Computed values

A substitutional sulfur impurity at the nitrogen site adjacent to a substitutional zirconium impurity at the aluminum site in AlN (most stable geometry for each charge state) was studied in HSE06 hybrid DFT (remark: not checked against measurements), where its lowest eigenvalue of the elastic dipole tensor in charge state -1, with the Fermi level at the VBM (positive for lattice expansion) equals 25.6 eV, its intermediate principal value of the elastic dipole tensor (positive = expansive) for charge state -1, Fermi level at the VBM equals 31.6 eV and its maximum eigenvalue of the elastic dipole tensor Pij for q = -1 and EF = E_VBM (positive = expansive) equals 34.4 eV.
A substitutional gallium impurity at the silicon site adjacent to interstitial carbon in 4H-SiC (most stable geometry for each charge state) was studied in r2SCAN meta-GGA (remark: not checked against measurements), where its lowest eigenvalue of the elastic dipole tensor in charge state -1, with the Fermi level at the VBM (positive for lattice expansion) equals 12.9 eV, its intermediate principal value of the elastic dipole tensor (positive = expansive) for charge state -1, Fermi level at the VBM equals 21.2 eV and its maximum eigenvalue of the elastic dipole tensor Pij for q = -1 and EF = E_VBM (positive = expansive) equals 30.3 eV.
Within HSE06 hybrid DFT, Si on As's site next to a vacancy of As in zinc-blende GaAs in F-43m (in its lowest form at each charge) (remark: the pair may not be bound) is found to have a lowest eigenvalue of the elastic dipole tensor in charge state -2, with the Fermi level at the VBM (positive for lattice expansion) of -17.6 eV, an intermediate principal value of the elastic dipole tensor (positive = expansive) for charge state -2, Fermi level at the VBM of -16.2 eV and a maximum eigenvalue of the elastic dipole tensor Pij for q = -2 and EF = E_VBM (positive = expansive) of -1.7 eV.
Within r2SCAN meta-GGA, a substitutional tin impurity at the silicon site adjacent to a fluorine interstitial defect in quartz (SiO2) in P3_221, trigonal (most stable geometry for each charge state) (remark: not checked against measurements) is found to have a lowest eigenvalue of the elastic dipole tensor in charge state -1, with the Fermi level at the VBM (positive for lattice expansion) of 3.6 eV, an intermediate principal value of the elastic dipole tensor (positive = expansive) for charge state -1, Fermi level at the VBM of 7.4 eV and a maximum eigenvalue of the elastic dipole tensor Pij for q = -1 and EF = E_VBM (positive = expansive) of 14.0 eV.
Within r2SCAN meta-GGA, Y on Hf's site next to a vacancy of O in monoclinic HfO2 in P21/c (in its lowest form at each charge) (remark: not checked against measurements) is found to have a lowest eigenvalue of the elastic dipole tensor in charge state +1, with the Fermi level at the VBM (positive for lattice expansion) of 4.4 eV, an intermediate principal value of the elastic dipole tensor (positive = expansive) for charge state +1, Fermi level at the VBM of 7.9 eV and a maximum eigenvalue of the elastic dipole tensor Pij for q = +1 and EF = E_VBM (positive = expansive) of 8.5 eV.
Within r2SCAN meta-GGA, a substitutional germanium impurity at the gallium site adjacent to a substitutional magnesium impurity at the gallium site in beta-Ga2O3 (most stable geometry for each charge state) (remark: not checked against measurements) is found to have a lowest principal value of the force dipole tensor at defect charge q = 0 (positive when it dilates the crystal) of 0.8 eV, a second-largest principal component of the elastic dipole tensor for charge state 0 (positive if the defect expands the lattice) of 1.7 eV and a largest principal value of the elastic dipole tensor in charge state 0 (positive for lattice expansion) of 2.9 eV.